Computed values

the gas-phase reaction Si2H6 → 2 SiH3 was studied in a collision-limit estimate on CCSD(T)//PBE0-D3(BJ) with Lindemann falloff (remark: not checked against measurements), where its upper bound on the rate constant as log10(k/s⁻¹), 300 °C, 100 Pa N<sub>2</sub> equals -11.2.
iron-doped tetragonal Hf<sub>0.5</sub>Zr<sub>0.5</sub>O<sub>2</sub> (space group P42/nmc) with Fe on 6.25% of its cation sites and compensating vacancies on 1.56% of its O sites (relaxed lattice parameters and positions (zero stress), one Hf<sub>15</sub>Zr<sub>15</sub>Fe<sub>2</sub>O<sub>63</sub> SQS, no configurational averaging) was studied in r2SCAN+rVV10, where its average volume per cation equals 33.23 Å^3 and its total magnetic moment of the cell (spin only, ferromagnetic initialization) equals 10 μ_B.